Relaxed structures from a DFT study of an O vacancy near the interface of GeO2 on Ge(001)

They can include metastable forms and reference structures, such as a clean host or a free molecule. Learned potentials proposed many of the starting structures, and made any amorphous part.

A periodic cell (Ge124H6O62, charge +2), relaxed in r2SCAN:
192
Lattice="11.3532 0 0 0 11.3532 0 0.4811 -0.3806 28.5721" pbc="T T T"
H 4.385 9.297 0.048
O 5.015 4.842 0.095
O 5.81 0.573 0.58
O 3.164 2.841 0.826
O 8.572 8.265 0.786
H 11.168 5.441 0.973
Ge 2.049 7.446 1.218
Ge 7.226 1.395 1.268
Ge 9.757 9.509 1.284
Ge 1.966 1.664 1.425
Ge 4.289 4.044 1.491
Ge 10.189 4.383 1.48
Ge 3.873 9.181 1.463
Ge 7.447 7.128 1.615
Ge 0.211 8.406 2.616
Ge 8.607 11.219 2.648
Ge 0.172 2.775 2.739
Ge 2.941 5.663 2.73
Ge 3.062 11.187 2.692
Ge 5.927 2.797 2.82
Ge 5.739 8.371 2.847
Ge 8.747 5.61 2.989
Ge 4.496 1.266 4.133
Ge 10.075 1.281 4.074
Ge 1.525 9.885 4.121
Ge 7.188 9.878 4.148
Ge 1.553 4.214 4.166
Ge 10.22 7.062 4.223
Ge 7.27 4.184 4.29
Ge 4.403 6.918 4.258
Ge 3.021 2.735 5.531
Ge 8.71 2.699 5.603
Ge 2.957 8.429 5.576
Ge 8.679 8.465 5.563
Ge 0.115 11.259 5.581
Ge 0.199 5.602 5.676
Ge 5.816 5.551 5.705
Ge 5.849 11.26 5.663
Ge 1.568 1.333 6.956
Ge 7.283 1.315 7.049
Ge 10.106 4.148 7.017
Ge 7.273 7.029 6.999
Ge 4.396 9.823 7.008
Ge 10.067 9.854 7.03
Ge 4.399 4.109 7.057
Ge 1.606 7.013 7.065
Ge 2.968 -0.095 8.411
Ge 0.176 2.73 8.447
Ge 8.668 5.584 8.424
Ge 5.835 8.414 8.45
Ge 8.674 -0.101 8.505
Ge 5.842 2.715 8.479
Ge 3.005 5.564 8.493
Ge 11.492 8.417 8.462
Ge 4.385 1.293 9.848
Ge 7.257 4.179 9.849
Ge 1.579 9.834 9.846
Ge 10.118 1.321 9.885
Ge 1.569 4.138 9.891
Ge 4.441 6.989 9.887
Ge 10.071 6.981 9.863
Ge 7.232 9.825 9.892
Ge 5.763 -0.126 11.302
Ge 11.533 -0.126 11.31
Ge 2.999 2.708 11.322
Ge 8.692 2.785 11.278
Ge 5.839 5.55 11.328
Ge 11.487 5.562 11.306
Ge 3.004 8.426 11.297
Ge 8.652 8.386 11.318
Ge 7.189 1.375 12.584
Ge 1.618 1.25 12.74
Ge 4.403 4.138 12.745
Ge 1.578 6.988 12.671
Ge 7.23 6.972 12.748
Ge 10.117 9.791 12.699
Ge 10.097 4.158 12.764
Ge 4.371 9.829 12.787
Ge 8.6 -0.058 13.924
Ge 11.567 2.687 14.134
Ge 2.948 5.565 14.145
Ge 5.823 2.695 14.166
Ge 8.67 5.595 14.207
Ge 5.769 8.358 14.188
Ge 11.568 8.37 14.165
Ge 2.977 -0.123 14.314
Ge 10.056 1.226 15.373
Ge 7.271 9.866 15.366
Ge 1.613 4.095 15.58
Ge 7.223 4.142 15.557
Ge 4.261 7.002 15.637
Ge 10.163 6.966 15.611
Ge 4.501 1.253 15.693
Ge 1.54 9.77 15.746
Ge 9.13 8.948 16.62
Ge 8.9 2.842 16.782
Ge 10.867 10.764 16.768
Ge 5.626 5.426 16.92
Ge 3.321 2.991 17.041
Ge 11.32 5.254 16.968
Ge 5.986 11.122 16.985
O 10.011 4.111 17.247
Ge 2.943 8.385 17.294
O 4.478 4.237 17.578
H 6.887 0.628 17.868
O 6.421 6.396 18.171
O 8.36 8.842 18.221
O 8.451 2.114 18.325
O 10.782 0.161 18.381
H 0.5 5.524 18.355
O 2.6 2.325 18.508
O 2.043 7.388 18.522
Ge 4.689 9.665 18.468
O 10.643 7.487 19.271
O 3.897 10.853 19.491
O 6.904 3.952 19.627
O 1.091 9.713 19.637
Ge 9.178 8.38 19.697
O 5.518 8.645 19.657
Ge 8.368 2.987 19.839
Ge 6.38 7.134 19.767
Ge 0.92 7.976 19.752
Ge 11.073 10.77 19.933
O 9.853 3.861 20.079
Ge 2.731 2.752 20.215
O 4.009 3.925 20.339
O 7.978 7.393 20.467
O 9.723 9.813 20.548
O 1.302 3.647 20.645
Ge 5.624 4.333 20.788
O 5.623 6.076 20.944
O 11.521 0.691 20.995
Ge 4.099 0.028 21.148
O 5.702 0.772 21.218
O 2.917 1.331 21.217
O 8.179 1.88 21.171
Ge 11.068 3.822 21.336
O 1.214 7.585 21.424
O 10.922 5.391 22.041
Ge 6.707 1.874 22.122
O 6.057 3.502 22.26
O 5.74 8.538 22.506
O 10.689 2.715 22.624
Ge 11.22 1.057 22.681
Ge 11.729 6.747 22.734
Ge 4.443 9.686 22.944
O 10.027 -0.051 23.244
O 10.366 7.579 23.503
O 3.413 2.802 23.591
O 1.269 0.938 23.726
O 7.11 1.448 23.744
O 7.648 6.48 23.675
Ge 6.082 7.292 23.718
O 3.159 8.792 23.76
O 4.605 6.303 23.864
O 1.646 6.385 23.884
H 3.897 3.543 23.976
O 5.021 10.856 24.144
Ge 3.14 7.153 24.413
Ge 2.093 2.23 24.576
Ge 9.196 6.762 24.554
Ge 6.574 0.07 24.661
O 7.92 10.298 24.683
O 1.001 3.572 24.81
Ge 9.516 -0.312 24.902
O 10.063 5.312 25.053
O 5.979 8.299 25.161
O 10.506 9.758 25.535
H 9.511 0.941 25.753
Ge 11.268 4.368 25.906
O 2.777 1.541 26.032
O 8.706 7.642 26.003
O 3.05 7.043 26.17
O 6.411 0.683 26.294
Ge 7.063 8.043 26.489
O 1.71 10.17 26.505
O 10.417 3.074 26.753
Ge 11.508 9.482 26.907
Ge 2.647 0.164 27.075
O 0.96 5.154 27.092
O 11.729 7.763 27.066
O 6.358 6.631 27.248
Ge 1.76 6.71 27.332
O 6.887 9.455 27.513
O 4.184 10.805 27.515
O 8.122 4.386 27.607
Ge 5.929 10.944 27.553
Ge 9.367 3.265 28.151
Ge 6.945 5.44 28.385
O 10.753 10.009 28.409
O 1.763 0.664 28.507
O 8.615 1.691 28.479

A periodic cell (Ge124H6O62), relaxed in r2SCAN:
192
Lattice="11.3532 0 0 0 11.3532 0 0.4811 -0.3806 28.5721" pbc="T T T"
O 5.02 4.848 0.1
H 4.386 9.312 0.069
O 5.813 0.592 0.577
O 3.175 2.839 0.817
O 8.582 8.259 0.786
H 11.169 5.439 0.978
Ge 7.238 1.395 1.295
Ge 2.065 7.458 1.252
Ge 9.764 9.504 1.309
Ge 1.983 1.666 1.447
Ge 4.295 4.043 1.505
Ge 10.202 4.382 1.515
Ge 3.885 9.192 1.49
Ge 7.458 7.134 1.645
Ge 0.215 8.412 2.626
Ge 2.957 5.652 2.733
Ge 3.069 11.196 2.711
Ge 8.611 11.211 2.653
Ge 0.192 2.769 2.753
Ge 5.933 2.803 2.821
Ge 5.748 8.37 2.863
Ge 8.756 5.616 3.009
Ge 10.082 1.278 4.088
Ge 1.534 9.886 4.141
Ge 4.508 1.272 4.158
Ge 1.566 4.215 4.19
Ge 7.198 9.876 4.176
Ge 7.277 4.183 4.307
Ge 4.407 6.916 4.274
Ge 10.233 7.066 4.251
Ge 3.032 2.735 5.533
Ge 8.716 2.699 5.601
Ge 2.968 8.427 5.579
Ge 8.691 8.468 5.567
Ge 0.122 11.26 5.586
Ge 5.824 5.55 5.708
Ge 0.207 5.596 5.681
Ge 5.86 11.264 5.666
Ge 1.579 1.335 6.968
Ge 10.11 4.145 7.031
Ge 7.282 7.03 7.009
Ge 4.406 9.824 7.02
Ge 10.078 9.852 7.048
Ge 7.296 1.316 7.063
Ge 4.408 4.107 7.07
Ge 1.615 7.01 7.077
Ge 2.979 -0.096 8.404
Ge 0.185 2.732 8.439
Ge 8.673 5.581 8.416
Ge 5.845 8.415 8.444
Ge 8.684 -0.099 8.5
Ge 5.854 2.713 8.472
Ge 3.015 5.565 8.487
Ge 0.15 8.412 8.456
Ge 1.59 9.831 9.849
Ge 4.397 1.292 9.851
Ge 10.131 1.321 9.89
Ge 1.58 4.137 9.895
Ge 7.268 4.177 9.854
Ge 4.455 6.985 9.891
Ge 10.078 6.975 9.867
Ge 7.243 9.825 9.897
Ge 0.194 -0.129 11.291
Ge 5.773 -0.128 11.287
Ge 3.014 2.71 11.302
Ge 8.706 2.784 11.261
Ge 5.848 5.545 11.313
Ge 11.493 5.557 11.29
Ge 3.017 8.423 11.278
Ge 8.662 8.384 11.301
Ge 7.198 1.381 12.577
Ge 1.629 1.254 12.729
Ge 4.41 4.138 12.744
Ge 1.585 6.986 12.661
Ge 7.242 6.964 12.741
Ge 10.121 9.799 12.69
Ge 10.108 4.154 12.763
Ge 4.383 9.823 12.783
Ge 8.611 -0.051 13.897
Ge 5.833 2.698 14.143
Ge 11.579 2.678 14.105
Ge 2.952 5.566 14.117
Ge 11.575 8.374 14.136
Ge 8.679 5.591 14.182
Ge 5.783 8.355 14.164
Ge 2.99 -0.124 14.286
Ge 7.295 9.86 15.344
Ge 10.068 1.223 15.365
Ge 1.628 4.083 15.562
Ge 7.24 4.134 15.553
Ge 4.278 6.988 15.623
Ge 10.18 6.958 15.589
Ge 4.513 1.251 15.679
Ge 1.553 9.766 15.729
Ge 9.153 8.939 16.588
Ge 10.884 10.751 16.738
Ge 8.925 2.846 16.758
Ge 11.334 5.247 16.925
Ge 5.634 5.413 16.89
Ge 3.339 2.987 17.008
Ge 6.004 11.116 16.952
O 10.024 4.114 17.272
Ge 2.96 8.38 17.26
O 4.493 4.228 17.581
H 6.896 0.613 17.853
O 6.438 6.378 18.155
O 8.38 8.84 18.198
O 8.482 2.11 18.313
H 0.529 5.554 18.3
O 10.799 0.147 18.363
Ge 4.704 9.659 18.429
O 2.615 2.325 18.49
O 2.076 7.4 18.531
O 10.664 7.487 19.281
O 3.914 10.845 19.471
O 6.897 3.927 19.609
O 5.525 8.643 19.637
Ge 6.392 7.132 19.734
Ge 0.944 7.978 19.746
Ge 9.191 8.381 19.673
O 1.111 9.717 19.673
Ge 8.375 2.982 19.815
Ge 11.079 10.768 19.915
O 9.835 3.886 20.099
Ge 2.736 2.748 20.189
O 3.997 3.937 20.358
O 7.988 7.397 20.447
O 9.728 9.814 20.535
O 1.298 3.626 20.635
Ge 5.626 4.334 20.765
O 5.641 6.075 20.925
O 11.517 0.694 20.983
Ge 4.11 0.022 21.121
O 5.715 0.761 21.216
O 2.935 1.331 21.201
O 8.187 1.879 21.158
Ge 11.07 3.82 21.332
O 1.238 7.57 21.42
Ge 6.716 1.876 22.108
O 10.946 5.378 22.064
O 6.061 3.502 22.242
O 5.764 8.542 22.512
O 10.693 2.71 22.621
Ge 11.231 1.056 22.669
Ge 0.405 6.742 22.734
Ge 4.459 9.687 22.931
O 10.045 -0.054 23.246
O 10.398 7.576 23.513
O 3.415 2.807 23.603
O 1.283 0.939 23.712
O 7.115 1.455 23.734
O 7.676 6.489 23.683
Ge 6.108 7.301 23.729
O 3.181 8.791 23.758
O 4.632 6.31 23.873
O 1.679 6.378 23.879
H 3.885 3.559 23.981
O 5.037 10.86 24.13
Ge 3.163 7.156 24.425
Ge 2.093 2.227 24.584
Ge 9.224 6.767 24.567
Ge 6.586 0.076 24.656
O 7.936 10.309 24.672
O 0.992 3.559 24.822
Ge 9.531 -0.305 24.905
O 10.078 5.313 25.071
O 6.008 8.305 25.172
O 10.521 9.771 25.544
H 9.52 0.954 25.747
Ge 11.282 4.369 25.934
O 2.777 1.533 26.035
O 8.731 7.657 26.006
O 3.072 7.043 26.177
O 6.428 0.685 26.289
Ge 7.086 8.042 26.509
O 1.717 10.174 26.508
O 10.426 3.083 26.779
Ge 11.519 9.476 26.919
O 11.752 7.755 27.026
Ge 2.658 0.16 27.091
O 0.996 5.156 27.092
O 6.391 6.625 27.255
Ge 1.788 6.719 27.361
O 6.916 9.467 27.513
O 4.206 10.795 27.478
O 8.135 4.386 27.633
Ge 5.947 10.951 27.559
Ge 9.379 3.266 28.191
Ge 6.958 5.44 28.419
O 10.765 9.993 28.417
O 1.782 0.657 28.521
O 8.627 1.688 28.494

A periodic cell (Ge124H6O62, charge +1, net moment 1 μB), relaxed in r2SCAN:
192
Lattice="11.3532 0 0 0 11.3532 0 0.4811 -0.3806 28.5721" pbc="T T T"
O 5.018 4.838 0.101
H 4.386 9.296 0.061
O 5.812 0.576 0.581
O 3.171 2.833 0.824
O 8.578 8.254 0.788
H 11.17 5.433 0.979
Ge 2.058 7.445 1.239
Ge 7.233 1.388 1.286
Ge 9.762 9.499 1.3
Ge 1.976 1.658 1.439
Ge 4.293 4.036 1.501
Ge 10.197 4.375 1.501
Ge 3.881 9.179 1.48
Ge 7.454 7.124 1.634
Ge 0.214 8.402 2.623
Ge 0.183 2.765 2.749
Ge 2.951 5.65 2.734
Ge 3.067 11.184 2.704
Ge 8.61 11.207 2.653
Ge 5.931 2.793 2.823
Ge 5.745 8.363 2.858
Ge 8.753 5.606 3.003
Ge 4.503 1.262 4.149
Ge 10.08 1.272 4.084
Ge 1.531 9.878 4.134
Ge 1.561 4.207 4.181
Ge 10.228 7.057 4.24
Ge 7.194 9.87 4.165
Ge 7.275 4.176 4.301
Ge 4.406 6.91 4.269
Ge 3.028 2.728 5.535
Ge 8.715 2.692 5.604
Ge 2.964 8.421 5.58
Ge 8.686 8.46 5.568
Ge 0.12 11.253 5.586
Ge 5.822 5.543 5.709
Ge 0.205 5.592 5.681
Ge 5.856 11.255 5.667
Ge 1.575 1.327 6.964
Ge 10.109 4.139 7.026
Ge 7.279 7.022 7.007
Ge 4.402 9.816 7.016
Ge 10.074 9.846 7.042
Ge 7.291 1.309 7.059
Ge 4.405 4.101 7.066
Ge 1.612 7.004 7.074
Ge 2.975 -0.102 8.41
Ge 0.182 2.724 8.446
Ge 8.672 5.575 8.423
Ge 5.841 8.407 8.449
Ge 8.681 -0.107 8.506
Ge 5.85 2.707 8.479
Ge 3.012 5.557 8.493
Ge 0.146 8.408 8.462
Ge 4.393 1.286 9.852
Ge 10.127 1.314 9.891
Ge 1.576 4.131 9.895
Ge 7.264 4.171 9.854
Ge 4.449 6.98 9.892
Ge 10.077 6.971 9.867
Ge 1.586 9.826 9.85
Ge 7.239 9.818 9.897
Ge 5.77 -0.134 11.298
Ge 11.542 -0.134 11.304
Ge 3.009 2.702 11.315
Ge 8.701 2.778 11.272
Ge 5.845 5.541 11.324
Ge 11.492 5.553 11.301
Ge 3.012 8.418 11.29
Ge 8.659 8.378 11.313
Ge 7.196 1.371 12.583
Ge 1.626 1.244 12.738
Ge 4.408 4.13 12.747
Ge 1.584 6.98 12.669
Ge 7.238 6.961 12.747
Ge 10.121 9.788 12.697
Ge 10.105 4.149 12.766
Ge 4.379 9.819 12.788
Ge 8.608 -0.061 13.914
Ge 11.575 2.675 14.123
Ge 2.953 5.559 14.134
Ge 5.83 2.689 14.157
Ge 8.677 5.586 14.197
Ge 5.779 8.35 14.179
Ge 11.574 8.366 14.153
Ge 2.986 -0.131 14.303
Ge 10.064 1.218 15.372
Ge 7.285 9.857 15.358
Ge 1.623 4.082 15.574
Ge 7.233 4.131 15.558
Ge 4.272 6.989 15.633
Ge 10.173 6.956 15.603
Ge 4.509 1.246 15.689
Ge 1.549 9.761 15.741
Ge 9.143 8.937 16.607
Ge 8.914 2.838 16.772
Ge 10.878 10.752 16.756
Ge 11.329 5.244 16.948
Ge 5.633 5.413 16.908
Ge 3.333 2.983 17.027
Ge 5.997 11.112 16.971
O 10.019 4.106 17.263
Ge 2.954 8.376 17.281
O 4.489 4.225 17.582
H 6.893 0.614 17.863
O 6.432 6.382 18.165
O 8.373 8.834 18.212
O 8.469 2.105 18.322
H 0.517 5.533 18.329
O 10.794 0.148 18.375
O 2.612 2.317 18.502
O 2.063 7.386 18.529
Ge 4.698 9.656 18.452
O 10.656 7.479 19.278
O 3.909 10.843 19.485
O 6.906 3.935 19.621
O 5.524 8.638 19.65
Ge 9.188 8.374 19.688
O 1.105 9.706 19.654
Ge 8.375 2.978 19.83
Ge 6.389 7.127 19.753
Ge 0.935 7.969 19.751
Ge 11.081 10.762 19.926
O 9.85 3.865 20.09
Ge 2.738 2.744 20.205
O 4.007 3.926 20.35
O 7.986 7.389 20.46
O 9.73 9.806 20.544
O 1.304 3.631 20.64
Ge 5.63 4.327 20.779
O 5.636 6.07 20.937
O 11.527 0.683 20.992
Ge 4.109 0.019 21.138
O 5.714 0.759 21.22
O 2.932 1.328 21.213
O 8.187 1.873 21.167
Ge 11.074 3.814 21.336
O 1.228 7.572 21.425
Ge 6.716 1.869 22.118
O 10.938 5.377 22.055
O 6.063 3.495 22.253
O 5.755 8.534 22.513
O 10.697 2.704 22.624
Ge 11.231 1.048 22.678
Ge 0.393 6.738 22.737
Ge 4.454 9.68 22.941
O 10.042 -0.061 23.247
O 10.385 7.571 23.511
O 3.416 2.803 23.602
O 1.282 0.932 23.723
O 7.116 1.445 23.742
O 7.665 6.478 23.682
Ge 6.098 7.291 23.727
O 3.173 8.785 23.763
O 4.622 6.3 23.873
O 1.666 6.375 23.884
H 3.894 3.547 23.988
O 5.032 10.852 24.14
Ge 3.155 7.148 24.422
Ge 2.096 2.223 24.584
Ge 9.213 6.758 24.565
Ge 6.584 0.066 24.661
O 7.931 10.297 24.678
O 0.997 3.558 24.821
Ge 9.527 -0.314 24.905
O 10.073 5.306 25.066
O 5.997 8.296 25.17
O 10.515 9.759 25.543
H 9.517 0.943 25.75
Ge 11.277 4.362 25.925
O 2.781 1.531 26.038
O 8.721 7.643 26.009
O 3.063 7.036 26.177
O 6.424 0.676 26.295
Ge 7.077 8.035 26.503
O 1.716 10.165 26.509
O 10.423 3.072 26.771
Ge 11.515 9.473 26.916
O 11.743 7.752 27.048
Ge 2.655 0.155 27.086
O 0.98 5.149 27.096
O 6.377 6.621 27.254
Ge 1.776 6.708 27.35
O 6.904 9.454 27.517
O 4.198 10.792 27.498
O 8.129 4.378 27.624
Ge 5.941 10.94 27.559
Ge 9.374 3.258 28.175
Ge 6.953 5.433 28.406
O 10.762 9.993 28.417
O 1.775 0.653 28.517
O 8.623 1.682 28.491

A periodic cell (Ge124H6O62), relaxed in r2SCAN:
192
Lattice="11.3532 0 0 0 11.3532 0 0.4811 -0.3806 28.5721" pbc="T T T"
O 5.022 4.819 0.103
H 4.373 9.261 0.061
O 5.82 0.56 0.586
O 3.166 2.834 0.816
O 8.573 8.238 0.788
H 11.154 5.435 0.992
Ge 7.235 1.375 1.306
Ge 2.05 7.431 1.267
Ge 9.757 9.483 1.303
Ge 1.97 1.655 1.421
Ge 4.29 4.029 1.509
Ge 10.193 4.369 1.517
Ge 3.872 9.166 1.483
Ge 7.451 7.113 1.651
Ge 0.204 8.4 2.629
Ge 0.187 2.758 2.746
Ge 2.955 5.638 2.743
Ge 3.055 11.183 2.687
Ge 8.612 11.197 2.653
Ge 5.927 2.791 2.821
Ge 5.739 8.357 2.858
Ge 8.749 5.602 3.015
Ge 4.488 1.264 4.143
Ge 10.075 1.276 4.085
Ge 1.522 9.886 4.132
Ge 1.555 4.207 4.187
Ge 7.187 9.869 4.167
Ge 7.263 4.177 4.308
Ge 4.398 6.915 4.279
Ge 10.22 7.06 4.25
Ge 3.023 2.733 5.526
Ge 8.707 2.7 5.597
Ge 2.956 8.433 5.574
Ge 8.679 8.468 5.561
Ge 0.115 11.263 5.582
Ge 5.848 11.267 5.65
Ge 0.199 5.597 5.674
Ge 5.816 5.552 5.71
Ge 1.568 1.343 6.962
Ge 10.097 4.155 7.024
Ge 7.272 7.039 7.007
Ge 4.395 9.838 7.01
Ge 10.063 9.859 7.039
Ge 7.277 1.322 7.051
Ge 4.392 4.112 7.064
Ge 1.599 7.018 7.069
Ge 2.973 -0.077 8.396
Ge 0.176 2.749 8.429
Ge 8.667 5.597 8.413
Ge 5.833 8.433 8.43
Ge 11.489 8.423 8.447
Ge 8.665 -0.089 8.486
Ge 5.843 2.725 8.463
Ge 3 5.577 8.477
Ge 7.251 4.198 9.841
Ge 1.579 9.85 9.829
Ge 4.382 1.321 9.851
Ge 10.108 1.343 9.864
Ge 1.562 4.16 9.89
Ge 4.437 7.009 9.869
Ge 10.066 6.995 9.87
Ge 7.226 9.842 9.891
Ge 11.532 -0.099 11.25
Ge 8.694 2.811 11.243
Ge 5.758 -0.106 11.28
Ge 3.004 2.752 11.304
Ge 5.832 5.582 11.289
Ge 11.485 5.582 11.296
Ge 3.001 8.443 11.26
Ge 8.645 8.408 11.301
Ge 7.188 1.41 12.556
Ge 1.593 1.288 12.692
Ge 4.398 4.21 12.74
Ge 1.586 7.014 12.665
Ge 7.215 6.985 12.737
Ge 10.124 9.834 12.658
Ge 10.083 4.181 12.757
Ge 4.358 9.843 12.766
Ge 8.623 -0.016 13.859
Ge 11.566 2.714 14.09
Ge 5.822 2.756 14.098
Ge 11.561 8.405 14.115
Ge 2.926 -0.107 14.231
Ge 2.959 5.641 14.166
Ge 8.644 5.611 14.182
Ge 5.754 8.381 14.159
Ge 7.29 9.893 15.276
Ge 10.047 1.276 15.351
Ge 4.412 1.338 15.547
Ge 1.585 4.143 15.556
Ge 7.205 4.163 15.573
Ge 10.144 7.009 15.557
Ge 4.28 7.085 15.716
Ge 1.503 9.814 15.717
Ge 9.11 8.972 16.577
Ge 6.13 0.082 16.705
Ge 10.838 10.793 16.725
Ge 8.933 2.901 16.764
Ge 11.3 5.322 16.91
Ge 5.607 5.436 16.939
Ge 3.293 3.02 16.962
H 7.108 1.149 17.162
O 10.005 4.184 17.296
Ge 2.911 8.526 17.333
O 4.437 4.246 17.582
O 8.333 8.756 18.163
O 5.73 10.618 18.223
O 8.605 2.078 18.304
H 0.519 5.643 18.271
O 6.468 6.245 18.267
O 10.849 0.16 18.36
O 2.669 2.201 18.415
O 1.993 7.479 18.524
Ge 4.418 9.714 18.946
O 10.605 7.488 19.365
O 6.814 3.701 19.583
Ge 9.104 8.376 19.674
Ge 8.351 2.865 19.828
Ge 6.295 7.022 19.83
Ge 0.889 7.987 19.801
O 5.14 8.312 19.764
O 1.075 9.732 19.781
Ge 11.016 10.776 19.923
Ge 2.702 2.583 20.133
O 9.737 3.854 20.188
O 3.936 3.786 20.391
O 1.227 3.411 20.549
O 7.871 7.468 20.494
O 9.63 9.845 20.482
Ge 5.588 4.147 20.77
Ge 4.084 -0.255 21
O 11.388 0.709 21.002
O 2.887 1.049 20.969
O 5.688 5.871 21.017
O 8.159 1.695 21.113
O 5.658 0.549 21.184
Ge 11.053 3.733 21.328
O 1.249 7.554 21.455
O 11.041 5.322 21.99
Ge 6.681 1.658 22.057
O 6.011 3.274 22.224
O 5.738 8.42 22.552
Ge 11.129 1.013 22.701
O 10.664 2.692 22.674
Ge 0.428 6.675 22.748
Ge 4.416 9.563 22.968
O 9.942 -0.095 23.269
O 3.307 2.647 23.444
O 10.397 7.485 23.508
O 1.185 0.847 23.732
O 7.116 1.26 23.679
O 7.678 6.395 23.723
H 3.871 3.355 23.776
Ge 6.103 7.196 23.772
O 3.163 8.668 23.837
O 4.638 6.191 23.935
O 1.679 6.272 23.903
O 5.007 10.735 24.169
Ge 3.165 7.031 24.477
Ge 2.062 2.125 24.55
Ge 9.231 6.692 24.586
Ge 6.565 -0.062 24.665
O 7.923 10.178 24.743
O 1.031 3.495 24.858
Ge 9.502 10.961 24.944
O 10.099 5.24 25.069
O 6.008 8.225 25.198
O 10.57 9.716 25.518
H 9.478 0.851 25.809
Ge 11.292 4.297 25.947
O 2.824 1.431 25.961
O 8.752 7.6 26.022
O 3.071 6.917 26.227
O 6.423 0.617 26.276
Ge 7.107 8.001 26.521
O 1.748 10.092 26.55
O 10.419 3.015 26.781
Ge 11.533 9.414 26.919
O 11.751 7.692 27.033
Ge 2.67 0.113 27.082
O 0.968 5.087 27.135
O 6.405 6.591 27.273
Ge 1.771 6.645 27.397
O 6.92 9.422 27.533
O 4.21 10.772 27.526
O 8.14 4.353 27.636
Ge 5.955 10.909 27.573
Ge 9.381 3.231 28.193
Ge 6.965 5.404 28.431
O 10.759 9.952 28.4
O 1.775 0.679 28.477
O 8.625 1.658 28.503
